We ran rev-vdW-DF2 on CH₂CC adsorbed on the Ru (0001) facet and found that its shortest C–Ru bond length between adsorbate and surface is 2.00 Å, its longest C–C bond in the adsorbed species is 1.42 Å and its length of the longest C-H bond within the adsorbed species is 1.10 Å.